First-principles data

Crystal, Symmetry, Functional, Average volume per atom [Å3/atom]
Hf1 Pd1 Sb1, #62, PET-MAD-S 1.6 (machine-learned potential), 19.3
Co1 Ni1 Sn4, #166, PET-OMat-S (machine-learned potential), 20.1
Co1 Ru1 Sc6, #139, MACE-MPA-0 (machine-learned potential), 20.6
Ca1 F6 In1 Na1, #143, r²SCAN, 11.6
Sc6MnAs2, P-62m, GGA-PBEsol, 19.1
Au1 Mg1 Sr2, #123, r²SCAN, 31.9
Ir1 Mn3 Si1, #198, GGA-PBEsol, 12.2
Bi3 In4 O8 Sb1, #166, SevenNet-0 (machine-learned potential), 17.2
Cu2 Ge1 Hg1 Te4, #31, GGA-PBEsol, 28.1
Ti3Fe2Ga, P4/mmm, r²SCAN, 13.6
MgIrZn2, Fmmm, TM, 14.1
HfRuGa, P-62m, SevenNet-l3i5 (machine-learned potential), 16.4